GeS3 (space group Pna21) was studied in DFT (r2SCAN), where its computed direct band gap equals 2.51 eV. Within r²SCAN+rVV10 fit to orders, Monte Carlo, CrTeI (space group P3m1) is found to have a TC (energy-mapping method) of 208 K. YScPa2O8 (space group P4/mmm) was studied in DFT (r2SCAN), where its V/N equals 12 Å³ per atom. Within DFT (r2SCAN), Hf2TeBr2 (space group P63/mmc) is found to have a calculated density of 8.54 g/cc, an E_hull (compound itself excluded from the hull) of 89 meV atom⁻¹, a cohesive energy of 4.59 eV atom⁻¹ and a DOS at the Fermi level of 0.04 per eV per atom.